DFT results

crystal, symmetry, system, functional, remark, result
B2 MnPd, -, "under biaxial strain of +2.4% in the (001) plane, other dimensions fixed", OFR2, not the ground state; doubtful, E_strain 7.984 meV atom⁻¹
Mn4N (tetramanganese nitride), "Pm-3m, cubic", ε_biax = -1.5% in the (110) plane, GGA-PBEsol, doubtful, E_strain 7.540 meV atom⁻¹; average in-plane stress (tensile positive) -8.368 GPa